Calculations on gallium bismuthide (Pm-3m) with GGA-PBEsol yield a cell volume per atom of 24.5 Å^3/atom.
Calculations on Ga$_{2}$AlNP$_{2}$ (P3m1) with MACE-MPA-0 (machine-learned potential) yield a cell volume per atom of 17.8 Å^3/atom.